Simulation summary

At the ωB97M-V/SMD//B3LYP-D4 level, Ge–H bond cleavage in Ge(OH)₃-H by F⁻ in aqueous solution (3 additional explicit water molecules, 1 M etchant, associative mechanism) (remark: this method missed its lab check; ωB97M-V's barriers for Ge and SiGe are far above those from measured etch rates) shows a gas-phase electronic part of the Gibbs energy barrier at 25 °C of -2.4 kJ/mol, a continuum solvation part of the Gibbs energy barrier at 25 °C of 97.8 kJ/mol, a zero-point part of the Gibbs energy barrier at 25 °C of -6.0 kJ/mol, a thermal enthalpy part of the Gibbs energy barrier at 25 °C of -6.1 kJ/mol and an entropic (-TΔS) part of the Gibbs energy barrier at 25 °C of 65.9 kJ/mol.

At the ωB97M-V/SMD//B3LYP-D4 level, the aqueous cleavage of the Si-O bond of Si(CH3)3-OSiH3 (a cluster model of a low-k organosilicate) by water (helped by F⁻) (3 more waters included explicitly, 1 mol dm⁻³ etchant, proceeds directly with no adduct) (remark: this method missed its lab check) shows a gas-phase electronic part of the Gibbs energy barrier at 25 °C of 6.9 kJ/mol, a continuum solvation part of the Gibbs energy barrier at 25 °C of 46.5 kJ/mol, a zero-point part of the Gibbs energy barrier at 25 °C of 4.4 kJ/mol, a thermal enthalpy part of the Gibbs energy barrier at 25 °C of -2.1 kJ/mol and an entropic (-TΔS) part of the Gibbs energy barrier at 25 °C of 58.4 kJ/mol.

According to ωB97M-V/SMD//B3LYP-D4, the aqueous oxidation of the Si-Si bond of SiH2(OH)-SiH(SiH3)2 (a cluster model of silicon) by HO2⁻ (3 further explicit waters, etchant at 1 mol/L, multistep oxidation) (remark: this method missed its lab check) has a gas-phase electronic part of the Gibbs energy barrier at 25 °C of 6.6 kJ/mol, a continuum solvation part of the Gibbs energy barrier at 25 °C of 17.3 kJ/mol, a zero-point part of the Gibbs energy barrier at 25 °C of 1.4 kJ/mol, a thermal enthalpy part of the Gibbs energy barrier at 25 °C of -2.7 kJ/mol and an entropic (-TΔS) part of the Gibbs energy barrier at 25 °C of 6.3 kJ/mol.

According to ωB97M-V/SMD//B3LYP-D4, ethylenediamine-assisted hydrolysis of the Si–O bond in Si(OH)₂F-OSiH₃ (SiO₂ cluster model) in aqueous solution (3 additional explicit water molecules, 1 M etchant, associative mechanism) (remark: this method missed its lab check) has a gas-phase electronic part of the Gibbs energy barrier at 25 °C of 43.7 kJ/mol, a continuum solvation part of the Gibbs energy barrier at 25 °C of -0.9 kJ/mol, a zero-point part of the Gibbs energy barrier at 25 °C of -6.5 kJ/mol, a thermal enthalpy part of the Gibbs energy barrier at 25 °C of -4.1 kJ/mol and an entropic (-TΔS) part of the Gibbs energy barrier at 25 °C of 9.3 kJ/mol.

According to ωB97M-V/SMD//B3LYP-D4, the hafnium silicate model compound Si(OH)₃-OHf(OH)₃ undergoing Si–O cleavage by HF₂⁻ in aqueous medium (3 additional explicit water molecules, 1 M etchant, associative mechanism) (remark: this method missed its lab check; the metal has fewer neighbors than in many solids, so may react far more easily than its film; the metal may hold too few waters; forms with a further bridge, which can be much lower, were left out) has a gas-phase electronic part of the Gibbs energy barrier at 25 °C of 66.6 kJ/mol, a continuum solvation part of the Gibbs energy barrier at 25 °C of -4.4 kJ/mol, a zero-point part of the Gibbs energy barrier at 25 °C of -10.0 kJ/mol, a thermal enthalpy part of the Gibbs energy barrier at 25 °C of 1.1 kJ/mol and an entropic (-TΔS) part of the Gibbs energy barrier at 25 °C of -1.9 kJ/mol.

At the ωB97M-V/SMD//B3LYP-D4 level, HF-induced splitting of Sn(OH)₂F-OSn(OH)₃ (SnO₂ model cluster) at its Sn–O bond under aqueous conditions (1 M etchant, 3 more waters treated explicitly, bond from the metal to the incoming group forms first) (remark: this method missed its lab check; rough, as its top isn't a saddle; the metal has fewer neighbors than in many solids, so may react far more easily than its film; the metal may hold too few waters; ωB97M-V's barriers on metals are below measured ones; forms with a further bridge, which can be much lower, were left out) shows a gas-phase electronic part of the Gibbs energy barrier at 25 °C of 32.7 kJ/mol, a continuum solvation part of the Gibbs energy barrier at 25 °C of 23.3 kJ/mol, a zero-point part of the Gibbs energy barrier at 25 °C of -0.2 kJ/mol, a thermal enthalpy part of the Gibbs energy barrier at 25 °C of -4.0 kJ/mol and an entropic (-TΔS) part of the Gibbs energy barrier at 25 °C of 7.8 kJ/mol.

According to ωB97M-V/SMD//B3LYP-D4, the reaction in which H₂PO₄⁻ helps water split the Si–N bond of the silicon nitride model fragment Si(NH₂)₃-N(SiH₃)₂ in an aqueous medium (3 additional explicit water molecules, 1 M etchant, associative mechanism) (remark: this method missed its lab check; probably overstates the barrier, as another protonated group would leave first; a lower path may exist; ωB97M-V's Si-N barriers are far below those from measured etch rates) has a gas-phase electronic part of the Gibbs energy barrier at 25 °C of 310.8 kJ/mol, a continuum solvation part of the Gibbs energy barrier at 25 °C of -163.6 kJ/mol, a zero-point part of the Gibbs energy barrier at 25 °C of -17.9 kJ/mol, a thermal enthalpy part of the Gibbs energy barrier at 25 °C of 3.1 kJ/mol and an entropic (-TΔS) part of the Gibbs energy barrier at 25 °C of -9.0 kJ/mol.

At the ωB97M-V/SMD//B3LYP-D4 level, the aqueous cleavage of the Si-O bond of Si(OH)F2-OSiH3 (a cluster model of SiO2) by F⁻ (6 further explicit waters, etchant at 1 mol/L, associative path) (remark: this method missed its lab check) shows a gas-phase electronic part of the Gibbs energy barrier at 25 °C of 72.7 kJ/mol, a continuum solvation part of the Gibbs energy barrier at 25 °C of -26.0 kJ/mol, a zero-point part of the Gibbs energy barrier at 25 °C of -2.3 kJ/mol, a thermal enthalpy part of the Gibbs energy barrier at 25 °C of -5.3 kJ/mol and an entropic (-TΔS) part of the Gibbs energy barrier at 25 °C of 12.6 kJ/mol.

According to ωB97M-V/SMD//B3LYP-D4, the acid hydrolysis reaction [BF₃–F]⁻(aq) + H₃O⁺(aq) (B–F cleavage) (3 more waters included explicitly, 1 mol dm⁻³ etchant, proceeds directly with no adduct) (remark: this method missed its lab check) has a gas-phase electronic part of the Gibbs energy barrier at 25 °C of -362.9 kJ/mol, a continuum solvation part of the Gibbs energy barrier at 25 °C of 438.2 kJ/mol, a zero-point part of the Gibbs energy barrier at 25 °C of -0.9 kJ/mol, a thermal enthalpy part of the Gibbs energy barrier at 25 °C of 2.9 kJ/mol and an entropic (-TΔS) part of the Gibbs energy barrier at 25 °C of 42.0 kJ/mol.

According to ωB97M-V/SMD//B3LYP-D4, the Si–F bond-breaking reaction in water between NH₃ and the Si(SiH₃)₃–F cluster model of halogen-etched Si (3 additional explicit water molecules, 1 M etchant, associative mechanism) (remark: this method missed its lab check) has a gas-phase electronic part of the Gibbs energy barrier at 25 °C of 15.8 kJ/mol, a continuum solvation part of the Gibbs energy barrier at 25 °C of -11.0 kJ/mol, a zero-point part of the Gibbs energy barrier at 25 °C of 13.1 kJ/mol, a thermal enthalpy part of the Gibbs energy barrier at 25 °C of -4.0 kJ/mol and an entropic (-TΔS) part of the Gibbs energy barrier at 25 °C of 62.3 kJ/mol.

At the ωB97M-V/SMD//B3LYP-D4 level, the attack of H₃PO₄(aq) that breaks the Si–N bond of Si(NH₂)₂(OH)-NH₂ (a cluster representing silicon nitride) (3 additional explicit water molecules, 1 M etchant, associative mechanism) (remark: this method missed its lab check; ωB97M-V's Si-N barriers are far below those from measured etch rates) shows a gas-phase electronic part of the Gibbs energy barrier at 25 °C of 40.7 kJ/mol, a continuum solvation part of the Gibbs energy barrier at 25 °C of 16.5 kJ/mol, a zero-point part of the Gibbs energy barrier at 25 °C of -11.5 kJ/mol, a thermal enthalpy part of the Gibbs energy barrier at 25 °C of 2.3 kJ/mol and an entropic (-TΔS) part of the Gibbs energy barrier at 25 °C of -5.7 kJ/mol.

According to ωB97M-V/SMD//B3LYP-D4, the aqueous cleavage of the Si-O bond of Si(OH)3-OSi(OH)3 (a cluster model of SiO2) by HF2⁻ (3 further explicit waters, etchant at 1 mol/L, associative path) (remark: this method missed its lab check) has a gas-phase electronic part of the Gibbs energy barrier at 25 °C of 67.0 kJ/mol, a continuum solvation part of the Gibbs energy barrier at 25 °C of -24.8 kJ/mol, a zero-point part of the Gibbs energy barrier at 25 °C of 0.4 kJ/mol, a thermal enthalpy part of the Gibbs energy barrier at 25 °C of -4.1 kJ/mol and an entropic (-TΔS) part of the Gibbs energy barrier at 25 °C of 8.4 kJ/mol.

According to ωB97M-V/SMD//B3LYP-D4, Si-H bond cleavage in Si(OSiH₃)₃-H (cluster model of Si native oxide) by aqueous OH⁻ (3 additional explicit water molecules, 1 M etchant, associative mechanism) (remark: this method missed its lab check) has a gas-phase electronic part of the Gibbs energy barrier at 25 °C of -66.8 kJ/mol, a continuum solvation part of the Gibbs energy barrier at 25 °C of 47.7 kJ/mol, a zero-point part of the Gibbs energy barrier at 25 °C of 6.1 kJ/mol, a thermal enthalpy part of the Gibbs energy barrier at 25 °C of -1.6 kJ/mol and an entropic (-TΔS) part of the Gibbs energy barrier at 25 °C of 60.8 kJ/mol.

At the ωB97M-V/SMD//B3LYP-D4 level, HCl-induced splitting of Ga(OH)₂(H₂O)-NHGa(OH)₂(H₂O) (GaN model cluster) at its Ga–N bond under aqueous conditions (with 3 extra waters treated explicitly, 1 mol L⁻¹ preassembled etchant, metal first coordinates the incoming group) (remark: this method missed its lab check; the metal has fewer neighbors than in many solids, so may react far more easily than its film; the metal may hold too few waters; ωB97M-V's barriers on metals are below measured ones; forms with a further bridge, which can be much lower, were left out) shows a gas-phase electronic part of the Gibbs energy barrier at 25 °C of 67.9 kJ/mol, a continuum solvation part of the Gibbs energy barrier at 25 °C of -8.2 kJ/mol, a zero-point part of the Gibbs energy barrier at 25 °C of -7.0 kJ/mol, a thermal enthalpy part of the Gibbs energy barrier at 25 °C of -1.3 kJ/mol and an entropic (-TΔS) part of the Gibbs energy barrier at 25 °C of 2.8 kJ/mol.

According to ωB97M-V/SMD//B3LYP-D4, H₃PO₄-assisted hydrolysis of the B-O bond in B(OH)₂-OSi(OH)₃ (a borosilicate glass cluster model) in aqueous solution (3 additional explicit water molecules, 1 M etchant, associative mechanism) (remark: this method missed its lab check) has a gas-phase electronic part of the Gibbs energy barrier at 25 °C of -71.4 kJ/mol, a continuum solvation part of the Gibbs energy barrier at 25 °C of 58.1 kJ/mol, a zero-point part of the Gibbs energy barrier at 25 °C of 7.4 kJ/mol, a thermal enthalpy part of the Gibbs energy barrier at 25 °C of -4.6 kJ/mol and an entropic (-TΔS) part of the Gibbs energy barrier at 25 °C of 66.5 kJ/mol.

According to ωB97M-V/SMD//B3LYP-D4, Ge–Sn bond cleavage in GeH₂(OH)-SnH₃ (a cluster model of GeSn) by F⁻ in aqueous solution (3 more waters included explicitly, 1 mol dm⁻³ etchant, proceeds directly with no adduct) (remark: this method missed its lab check) has a gas-phase electronic part of the Gibbs energy barrier at 25 °C of -9.7 kJ/mol, a continuum solvation part of the Gibbs energy barrier at 25 °C of 83.6 kJ/mol, a zero-point part of the Gibbs energy barrier at 25 °C of -2.1 kJ/mol, a thermal enthalpy part of the Gibbs energy barrier at 25 °C of -3.9 kJ/mol and an entropic (-TΔS) part of the Gibbs energy barrier at 25 °C of 61.6 kJ/mol.

According to ωB97M-V/SMD//B3LYP-D4, OH⁻-induced rupture of the Si–H bond of Si(OH)₃-H in aqueous media (3 additional explicit water molecules, 1 M etchant, associative mechanism) (remark: this method missed its lab check) has a gas-phase electronic part of the Gibbs energy barrier at 25 °C of 68.7 kJ/mol, a continuum solvation part of the Gibbs energy barrier at 25 °C of -6.3 kJ/mol, a zero-point part of the Gibbs energy barrier at 25 °C of -11.9 kJ/mol, a thermal enthalpy part of the Gibbs energy barrier at 25 °C of -0.4 kJ/mol and an entropic (-TΔS) part of the Gibbs energy barrier at 25 °C of -0.2 kJ/mol.

According to ωB97M-V/SMD//B3LYP-D4, the aqueous cleavage of the B-O bond of [B(OH)3-OSiH3]⁻ (a cluster model of borosilicate glass) by HF2⁻ (3 further explicit waters, etchant at 1 mol/L, dissociative path) (remark: this method missed its lab check; continuum solvation is poor at so high a charge) has a gas-phase electronic part of the Gibbs energy barrier at 25 °C of 186.1 kJ/mol, a continuum solvation part of the Gibbs energy barrier at 25 °C of -206.6 kJ/mol, a zero-point part of the Gibbs energy barrier at 25 °C of 7.9 kJ/mol, a thermal enthalpy part of the Gibbs energy barrier at 25 °C of -1.6 kJ/mol and an entropic (-TΔS) part of the Gibbs energy barrier at 25 °C of 56.0 kJ/mol.

At the ωB97M-V/SMD//B3LYP-D4 level, the aqueous cleavage of the B-N bond of B(OH)2-NHSiH3 (a cluster model of SiBN) by water (3 further explicit waters, in pure water, associative path) (remark: this method missed its lab check) shows a gas-phase electronic part of the Gibbs energy barrier at 25 °C of 28.2 kJ/mol, a continuum solvation part of the Gibbs energy barrier at 25 °C of 10.4 kJ/mol, a zero-point part of the Gibbs energy barrier at 25 °C of -2.7 kJ/mol, a thermal enthalpy part of the Gibbs energy barrier at 25 °C of -6.3 kJ/mol and an entropic (-TΔS) part of the Gibbs energy barrier at 25 °C of 56.1 kJ/mol.

According to ωB97M-V/SMD//B3LYP-D4, the cleavage of the Si–Sn bond by aqueous OH⁻ in the SiH₃-SnH₃ cluster model of SiGeSn (3 additional explicit water molecules, 1 M etchant, associative mechanism) (remark: this method missed its lab check) has a gas-phase electronic part of the Gibbs energy barrier at 25 °C of -74.7 kJ/mol, a continuum solvation part of the Gibbs energy barrier at 25 °C of 61.0 kJ/mol, a zero-point part of the Gibbs energy barrier at 25 °C of 12.5 kJ/mol, a thermal enthalpy part of the Gibbs energy barrier at 25 °C of -3.6 kJ/mol and an entropic (-TΔS) part of the Gibbs energy barrier at 25 °C of 57.4 kJ/mol.

According to ωB97M-V/SMD//B3LYP-D4, Si(OH)F₂-H oxidation at the Si-H bond (oxidant: H₂O₂, solvent: water) (microsolvated by 3 additional H2O, c(etchant) = 1 mol/L, oxidation in multiple steps) (remark: this method missed its lab check) has a gas-phase electronic part of the Gibbs energy barrier at 25 °C of 50.4 kJ/mol, a continuum solvation part of the Gibbs energy barrier at 25 °C of -11.7 kJ/mol, a zero-point part of the Gibbs energy barrier at 25 °C of 3.2 kJ/mol, a thermal enthalpy part of the Gibbs energy barrier at 25 °C of -2.9 kJ/mol and an entropic (-TΔS) part of the Gibbs energy barrier at 25 °C of 56.0 kJ/mol.

According to ωB97M-V/SMD//B3LYP-D4, the aqueous cleavage of the Si-O bond of Si(CH3)3-OSi(OH)3 (a cluster model of a silylated oxide or low-k film) by F⁻ with NH4⁺ (3 additional explicit water molecules, 1 M preassociated etchant, associative pathway) (remark: this method missed its lab check) has a gas-phase electronic part of the Gibbs energy barrier at 25 °C of -9.0 kJ/mol, a continuum solvation part of the Gibbs energy barrier at 25 °C of 22.1 kJ/mol, a zero-point part of the Gibbs energy barrier at 25 °C of 12.5 kJ/mol, a thermal enthalpy part of the Gibbs energy barrier at 25 °C of -3.1 kJ/mol and an entropic (-TΔS) part of the Gibbs energy barrier at 25 °C of 63.3 kJ/mol.

At the ωB97M-V/SMD//B3LYP-D4 level, the reaction of the F⁻ anion with the silicon nitride model compound Si(OH)₃-NHSiF₃ to break the Si–N bond under aqueous conditions (3 additional explicit water molecules, 1 M etchant, associative mechanism) (remark: this method missed its lab check; ωB97M-V's Si-N barriers are far below those from measured etch rates) shows a gas-phase electronic part of the Gibbs energy barrier at 25 °C of -95.5 kJ/mol, a continuum solvation part of the Gibbs energy barrier at 25 °C of 86.5 kJ/mol, a zero-point part of the Gibbs energy barrier at 25 °C of 13.2 kJ/mol, a thermal enthalpy part of the Gibbs energy barrier at 25 °C of -5.1 kJ/mol and an entropic (-TΔS) part of the Gibbs energy barrier at 25 °C of 68.9 kJ/mol.

At the ωB97M-V/SMD//B3LYP-D4 level, HO₂⁻-induced Hf–O scission in Hf(OH)₃-OHf(OH)₃ (a cluster mimicking HfO₂) in aqueous medium via a pathway that preserves the reagent's O–O bond (1 M etchant, 3 more waters treated explicitly, bond from the metal to the incoming group forms first) (remark: this method missed its lab check; the metal has fewer neighbors than in many solids, so may react far more easily than its film; the metal may hold too few waters; ωB97M-V's barriers on metals are below measured ones; forms with a further bridge, which can be much lower, were left out) shows a gas-phase electronic part of the Gibbs energy barrier at 25 °C of 36.7 kJ/mol, a continuum solvation part of the Gibbs energy barrier at 25 °C of 15.8 kJ/mol, a zero-point part of the Gibbs energy barrier at 25 °C of 4.1 kJ/mol, a thermal enthalpy part of the Gibbs energy barrier at 25 °C of -3.3 kJ/mol and an entropic (-TΔS) part of the Gibbs energy barrier at 25 °C of 6.8 kJ/mol.